Task: estimate the DFT (PBE) result for Cu3Au-type MnPt3 (111) (film thickness 6.8 Å).
Answer: magnetic moment 1.16 μB/atom

Task: estimate the r2SCAN meta-GGA result for scacchite (manganese(II) chloride) in R-3m (remark: not the ground state).
Answer: magnetic moment 1.67 μB/atom